transition-state theory on optB88-vdW//r2SCAN+rVV10 run on Si(100)-(2×1):H with one H per dimer atom, tetrakis(dimethylamido)hafnium adsorbed on a full inhibitor layer of butylphosphonic acid (bound by BuPO3H2 + H* → PC4H10O3* + H2; 5.1 per nm²), less one molecule per cell,, supercell area of 1.18 nm² (remark: not checked against measurements; with estimated vibrations) finished: log10 of the rate coefficient for molecular desorption in s⁻¹ at 150 °C = 8.8, log10 of the rate coefficient for molecular desorption in s⁻¹ at 250 °C = 10.8, log10 of the rate coefficient for molecular desorption in s⁻¹ at 350 °C = 12.1
transition-state theory on rev-vdW-DF2//r2SCAN+rVV10 run on amorphous InGaZnO4 with 6.9 OH per nm², bis(ethylcyclopentadienyl)ruthenium adsorbed on a full inhibitor layer of butanethiol (bound by BuSH + OH* → C4H9S* + H2O; 5.2 per nm²), 1.16 nm² cell (remark: not checked against measurements; one patch of a glass that a learned potential made; the slab has a lower form; with estimated vibrations) finished: log10 of the rate coefficient for molecular desorption in s⁻¹ at 150 °C = 12.1
transition-state theory on ωB97M-V//r2SCAN+rVV10 run on amorphous SiO₂ with 4.1×10¹⁴ OH/cm², (2,4-dimethylpentadienyl)(ethylcyclopentadienyl)ruthenium adsorbed on a full inhibitor layer of trimethoxy(propyl)silane (bound by Si(nPr)(OMe)3 + H* → SiC5H13O2* + CH4O; 2.8 per nm²), supercell area of 1.45 nm² (remark: not checked against measurements; one patch of a glass that a learned potential made; the slab has a lower form; with estimated vibrations) finished: log10 of the rate coefficient for molecular desorption in s⁻¹ at 150 °C = 11.3, log10 of the rate coefficient for molecular desorption in s⁻¹ at 250 °C = 12.8
transition-state theory on rev-vdW-DF2//r2SCAN+rVV10 run on amorphous Si3N4 with 4.3 NH2 and 4.3 NH per nm², HfCl4 adsorbed on a full inhibitor layer of trichloro(propyl)silane (bound by Si(nPr)Cl3 + H* → SiC3H7Cl2* + HCl; 2.6 per nm²), 1.16 nm² cell (remark: not checked against measurements; one patch of a glass that a learned potential made; the slab has a lower form; with estimated vibrations) finished: log10 of the rate coefficient for molecular desorption in s⁻¹ at 150 °C = 12.3